{"formula": "La3Ga5SnO14", "sg": "P321, No. 150", "xc": "DFT (r2SCAN)", "11 component of the elastic stiffness tensor in Voigt notation [GPa]": 185, "12 component of the elastic stiffness tensor in Voigt notation [GPa]": 106, "13 component of the elastic stiffness tensor in Voigt notation [GPa]": 103, "33 component of the elastic stiffness tensor in Voigt notation [GPa]": 260, "44 component of the elastic stiffness tensor in Voigt notation [GPa]": 49.5, "14 component of the elastic stiffness tensor in Voigt notation [GPa]": -8.6}
{"formula": "Ba2ZnGe", "sg": "P21/m, No. 11", "xc": "DFT (r2SCAN)", "11 component of the elastic stiffness tensor in Voigt notation [GPa]": 30.3, "12 component of the elastic stiffness tensor in Voigt notation [GPa]": 16.0, "13 component of the elastic stiffness tensor in Voigt notation [GPa]": 14.7, "22 component of the elastic stiffness tensor in Voigt notation [GPa]": 48.0, "23 component of the elastic stiffness tensor in Voigt notation [GPa]": 21.5, "33 component of the elastic stiffness tensor in Voigt notation [GPa]": 40.2}
{"formula": "Sc4TiRu5", "sg": "P4/mmm, No. 123", "xc": "DFT (r2SCAN)", "11 component of the elastic stiffness tensor in Voigt notation [GPa]": 303, "12 component of the elastic stiffness tensor in Voigt notation [GPa]": 96.7, "13 component of the elastic stiffness tensor in Voigt notation [GPa]": 99.5, "33 component of the elastic stiffness tensor in Voigt notation [GPa]": 290, "44 component of the elastic stiffness tensor in Voigt notation [GPa]": 52.3, "66 component of the elastic stiffness tensor in Voigt notation [GPa]": 55.0}
{"formula": "Ba2(H2PO3)2(C2O4)", "sg": "C2/c, No. 15", "xc": "r2SCAN+rVV10", "11 component of the elastic stiffness tensor in Voigt notation [GPa]": 86.9, "12 component of the elastic stiffness tensor in Voigt notation [GPa]": 36.6, "13 component of the elastic stiffness tensor in Voigt notation [GPa]": 36.5, "22 component of the elastic stiffness tensor in Voigt notation [GPa]": 75.2, "23 component of the elastic stiffness tensor in Voigt notation [GPa]": 33.1, "33 component of the elastic stiffness tensor in Voigt notation [GPa]": 111}
{"formula": "NaCl-type CsI", "xc": "r2SCAN+rVV10", "11 component of the elastic stiffness tensor in Voigt notation [GPa]": 29.6, "12 component of the elastic stiffness tensor in Voigt notation [GPa]": 2.0, "44 component of the elastic stiffness tensor in Voigt notation [GPa]": 1.7}
{"formula": "Ta2V3Al", "sg": "R-3m, No. 166", "xc": "DFT (r2SCAN)", "11 component of the elastic stiffness tensor in Voigt notation [GPa]": 277, "12 component of the elastic stiffness tensor in Voigt notation [GPa]": 165, "13 component of the elastic stiffness tensor in Voigt notation [GPa]": 126, "33 component of the elastic stiffness tensor in Voigt notation [GPa]": 349, "44 component of the elastic stiffness tensor in Voigt notation [GPa]": 92.5, "14 component of the elastic stiffness tensor in Voigt notation [GPa]": 7.3}
{"formula": "KAuS5", "sg": "Ibam", "xc": "DFT (r2SCAN)", "44 component of the elastic stiffness tensor in Voigt notation [GPa]": 4.8, "55 component of the elastic stiffness tensor in Voigt notation [GPa]": 9.2, "66 component of the elastic stiffness tensor in Voigt notation [GPa]": 6.7}
{"formula": "Zr2Ti2C3", "sg": "C2/m, No. 12", "xc": "DFT (r2SCAN)", "44 component of the elastic stiffness tensor in Voigt notation [GPa]": 149, "55 component of the elastic stiffness tensor in Voigt notation [GPa]": 121, "66 component of the elastic stiffness tensor in Voigt notation [GPa]": 158, "15 component of the elastic stiffness tensor in Voigt notation [GPa]": 25.8, "25 component of the elastic stiffness tensor in Voigt notation [GPa]": -7.4, "35 component of the elastic stiffness tensor in Voigt notation [GPa]": 4.9}